First-principles data

Compound & Space group & Method & g(E$_{F}$) [per eV per atom] \\
\hline
HfZr$_{14}$Ti & Amm2 & DFT (r2SCAN) & 1.13 \\
BaSr$_{2}$Cd$_{4}$ & Immm & DFT (r2SCAN) & 0.89 \\
Zr2RuRh & P4/mmm & DFT (r2SCAN) & 0.77 \\
CuPdIrS$_{4}$ & Imma & DFT (r2SCAN) & 0.12 \\
Sc$_{5}$Mg$_{4}$Zn & P4/mmm & DFT (r2SCAN) & 0.90 \\
Ca$_{3}$In$_{3}$Ga$_{8}$ & Immm & DFT (r2SCAN) & 0.30 \\
Sc$_{4}$Ni$_{2}$ZnGa & R$\bar{3}$m & DFT (r2SCAN) & 0.63 \\
C$_{28}$H$_{18}$Eu$_{2}$N$_{4}$O$_{16}$S$_{2}$ & P$\bar{1}$ & r²SCAN+rVV10 & 0.13 \\
SrNiCuGe & R3m & DFT (r2SCAN) & 0.46 \\
Zr$_{3}$Ti$_{2}$Ga$_{3}$ & P6$_{3}$/mcm & DFT (r2SCAN) & 0.62 \\
NbPt4Be3 & P4/mmm & DFT (r2SCAN) & 0.26 \\
CaAuIn & P$\bar{6}$2m & DFT (r2SCAN) & 0.54 \\
Fe$_{3}$Ir$_{2}$ & C2/m & DFT (r2SCAN) & 0.61 \\
Y$_{2}$Al$_{3}$Ge & Pmm2 & DFT (r2SCAN) & 0.35 \\
Na$_{3}$AgGe & Cmcm & DFT (r2SCAN) & 0.12 \\
Zn4GaAl5 & C2/m & DFT (r2SCAN) & 0.37 \\
TaNb$_{4}$W$_{3}$ & Pmna & DFT (r2SCAN) & 0.91 \\
VFe$_{4}$Pt$_{5}$ & P4/mmm & DFT (r2SCAN) & 0.62 \\
Ce$_{3}$CBi & Pm$\bar{3}$m & DFT (r2SCAN) & 1.44 \\
CaCu$_{6}$O$_{8}$ & Fm$\bar{3}$m & DFT (r2SCAN) & 0.16 \\
EuPdSb & Pnma & DFT (r2SCAN) & 0.82 \\
HoMnCu$_{4}$P$_{3}$ & Pnma & DFT (r2SCAN) & 0.047 \\
TbCuIn & P-62m & DFT (r2SCAN) & 0.37 \\
SrPtAl & P4/nmm & DFT (r2SCAN) & 0.60 \\